Computed values

| Crystal | Space group | System | Functional | Remark | Result |
|---|---|---|---|---|---|
| trigonal Co₂AuCu₃Sn₆ | P312 | - | PBEsol | - | density of states within about 0.4 eV of the Fermi level 0.539 states/eV per atom; shear modulus (Hill average) 42.81 GPa; Young's modulus (Hill average) 113.5 GPa; elastic constant C11 150.8 GPa; elastic constant C12 96.52 GPa; elastic constant C13 72.22 GPa |
| tetragonal BaTiNiAs₂ | I4̄m2 | (100) slab, 6.0 Å film | r2SCAN | - | largest spin moment on one atom 0.633 μB |
| monoclinic Sn₂Ge₅ | Cm | P atom occupying a Ge lattice site (P_Ge) (site 3 of 10), 1 in 30 | HSE06 | - | density of states within about 0.4 eV of the Fermi level 0.106 states/eV per atom |
| monoclinic Sn₂Ge₂Si₉C | Cm | - | r2SCAN | - | volume 20.4 Å³ per atom |
| monoclinic InGaSe₃ | Cc | (010) slab, 6.0 Å film | SOGGA | - | ionization energy 5.76 eV |
| tetragonal Pt₁₂AgZn₃ | P4/mmm | neutral Pt-site vacancy (V_Pt) (site 5 of 5), 32-atom cell | r2SCAN | - | mean outward shift of the defect site's first shell of neighbours -0.046 Å; largest shift of a host atom 0.098 Å |
| monoclinic CuGeO₃ | C2/m | two-dimensional structure, 2 layers | r2SCAN | not the ground state | ionization energy 6.87 eV |
| WCo₃ | - | (100) thin film, about 8 Å thick ({0001} on the underlying hexagonal axes), with Ir for the outermost Co | HISS | doubtful | work function 5.37 eV |
| tetragonal V₄Fe₅Ga | P4/mmm | - | PBEsol | - | lattice constant a 2.840 Å; lattice constant c 14.14 Å; density 8.045 g/cm³; mean distance to the nearest neighbour 2.440 Å; shortest distance between two atoms 2.402 Å |
| MnRhAsO | P4/nmm | - | r2SCAN | - | lattice constant a 3.954 Å; lattice constant c 8.917 Å |
| tetragonal SmCoSb₂ | P4/nmm | - | r2SCAN | - | volume 23.9 Å³ per atom |
| tetragonal La₄SnSb₂ | I4̄2d | neutral Sn-on-Sb antisite (Sn_Sb), 28-atom cell, from the pure elements | PBEsol | - | formation energy 0.84 eV |
| full-Heusler TiCo₂Ge | - | - | r2SCAN | - | density of states within about 0.2 eV of the Fermi level 0.206 states/eV per atom; mean Fermi velocity 4.288 10⁵ m/s; spin polarisation near the Fermi level 99.91 %; largest spin moment on one atom 1.187 μB |
| Ta3CrAl2C2 | P3m1 | neutral Ta-on-Cr antisite, 32-atom cell | r2SCAN | - | density of states within about 0.4 eV of the Fermi level 0.404 states/eV per atom |
| orthorhombic Fe₄PdNi₅ | Pmmm | - | PBEsol+SOC | - | magnetic moment 1.41 μB per atom |
| monoclinic PtSnNb₂S₈ | Pm | two-dimensional structure, 2 layers | HSEsol | - | work function 6.05 eV |